Within PBE, tetragonal Ca3Hf3Al2C2 [P-4m2] is found to have a N(E) within ~0.4 eV of EF of 0.402 states/eV per atom.
Within PBEsol, Mo-site W in Cr3Si-type trimolybdenum silicide (16.7% W) is found to have a N(E) within ~0.4 eV of EF of 0.444 states/eV per atom.
Within LDA, NbReSi4 [P-1] is found to have a N(E) within ~0.4 eV of EF of 0.212 states/eV per atom.
A neutral S vacancy (site 2 of 4) in trigonal TiMoS2Se2 [P3m1] (36-atom cell) was studied in GFN1-xTB (tight binding) (remark: doubtful: it relaxed to a cell whose proportions differ from the given one's by over 8%), where its N(E) within ~0.4 eV of EF equals 0.511 states/eV per atom.
Within r2SCAN, a nanosheet of WVSe3S is found to have a N(E) within ~0.4 eV of EF of 0.418 states/eV per atom and a ΔE_mix vs. isostructural 2D WVS4 and 2D WVSe4 of 7.865 meV atom⁻¹.
Within PBE, In substituting for Si in Si4GeC3 [P-43m] (1 in 16) is found to have a N(E) within ~0.4 eV of EF of 0.169 states/eV per atom.
trigonal Sn2SiGe3 [P3m1] was studied in PBE+D3(BJ), where its N(E) within ~0.4 eV of EF equals 0.081 states/eV per atom.
P substituting for Se (site 2 of 3) in HfPtSe3Te [P3m1] (under -1% of biaxial strain in the (0001) plane, 16.7% P) was studied in LAK, where its N(E) within ~0.4 eV of EF equals 0.250 states/eV per atom.
Sb-site Sn in trigonal ordered In0.5Ga0.5As0.5Sb0.5 [P3m1] (25% Sn) was studied in PBE, where its N(E) within ~0.4 eV of EF equals 0.194 states/eV per atom.
NbWS2Te2 [P-6m2] was studied in rev-vdW-DF2, where its N(E) within ~0.4 eV of EF equals 0.512 states/eV per atom.
Within LDA, Ir-site Ru in A15 Cr3Ir (25% Ru) is found to have a N(E) within ~0.4 eV of EF of 1.364 states/eV per atom.
C-site P in trigonal Hf2TiCN2 [P3m1] (1 in 4) was studied in r2SCAN, where its N(E) within ~0.4 eV of EF equals 0.285 states/eV per atom.
A neutral Ti vacancy (site 2 of 2) in ZrTi4N5 [C2/m] (30-atom cell) was studied in PBE, where its N(E) within ~0.4 eV of EF equals 0.334 states/eV per atom.
Within r2SCAN+rVV10, ZrMoS4 [P-6m2] is found to have a N(E) within ~0.4 eV of EF of 0.155 states/eV per atom.
Within RPBE, a neutral N vacancy (next to 2 Ti and 4 Zr) in Zr3TiN2 [Amm2] (24-atom cell) is found to have a N(E) within ~0.4 eV of EF of 0.652 states/eV per atom.
Sn substituting for Ge in GeSb2Te4 [R-3m] (1 in 4) was studied in PBEsol, where its N(E) within ~0.4 eV of EF equals 0.468 states/eV per atom.
hexagonal CaMg14Nb [P-6m2] was studied in PBE, where its N(E) within ~0.4 eV of EF equals 0.524 states/eV per atom.
Within PBEsol, a neutral Ti antisite on the Hf site in orthorhombic ordered Hf0.5Ti0.5Si2 [F222] (36-atom cell) is found to have a N(E) within ~0.4 eV of EF of 0.346 states/eV per atom.
P substituting for Si in Ge2SiC [R3m] (1 in 7) was studied in LDA, where its N(E) within ~0.4 eV of EF equals 0.164 states/eV per atom.
Within PBEsol, Al-site Si in B2 ruthenium aluminide (1 in 16) is found to have a N(E) within ~0.4 eV of EF of 0.725 states/eV per atom.
Within optB88-vdW, orthorhombic CoRu2Ni2Si10 [Imm2] is found to have a N(E) within ~0.4 eV of EF of 0.374 states/eV per atom.
Zr2InC MAX phase [P63/mmc] was studied in PBEsol, where its N(E) within ~0.4 eV of EF equals 0.339 states/eV per atom.
Within GFN1-xTB (tight binding), P substituting for Se in a sheet of NbSe2 (under +0.5% of biaxial strain in its plane, 4.17% P) is found to have a N(E) within ~0.4 eV of EF of 0.954 states/eV per atom.
Hf3WO8 [Cmmm] was studied in LDA (remark: doubtful), where its N(E) within ~0.4 eV of EF equals 0.517 states/eV per atom.
Within LDA, tetragonal WSi2 [I4/mmm] is found to have a N(E) within ~0.4 eV of EF of 0.131 states/eV per atom.
Within WC, orthorhombic Ti3Co2PtGeSi2 [Amm2] is found to have a N(E) within ~0.4 eV of EF of 0.753 states/eV per atom.
Ga-site Sn in tetragonal ordered In0.5Ga0.5Bi [P-4m2] (25% Sn) was studied in PBE, where its N(E) within ~0.4 eV of EF equals 0.315 states/eV per atom.
A neutral N vacancy (site 3 of 4) in WMo7N8 [Pmm2] (32-atom cell) was studied in r2SCAN, where its N(E) within ~0.4 eV of EF equals 0.382 states/eV per atom.
tetragonal Ti2ZrCN2 [I4/mmm] was studied in r2SCAN, where its N(E) within ~0.4 eV of EF equals 0.364 states/eV per atom.
orthorhombic PtPdGeSi [Pmn2_1] was studied in PBEsol, where its N(E) within ~0.4 eV of EF equals 0.265 states/eV per atom.
tetragonal ordered Cs0.25Na0.75 [P4/mmm] was studied in WC, where its N(E) within ~0.4 eV of EF equals 0.698 states/eV per atom.
Within PBE, orthorhombic Ta2WTiSi4 [Pmm2] is found to have a N(E) within ~0.4 eV of EF of 0.492 states/eV per atom.